r2SCAN gives orthorhombic TiTaSiGe in Pmmn (-1.2% biaxial strain in the (100) plane) a N(E) within ~0.2 eV of EF of 0.429 states/eV per atom, an elastic strain energy of 3.716 meV per atom and an average in-plane stress (tensile positive) of -2.911 GPa.
PW91 predicts that 1T-FeCl2 in P-3m1 has a N(E) within ~0.2 eV of EF of 0.775 states/eV per atom, a mean magnitude of the group velocity on the Fermi surface of 1.555 10⁵ m/s, a DOS spin polarization near EF of -100 % and a max. atomic spin moment ms of 3.581 Bohr magnetons. Experiment gives FeCl2 (hexagonal, R-3m) an ordered moment of 4.4 μB (for Fe, neutron diffraction).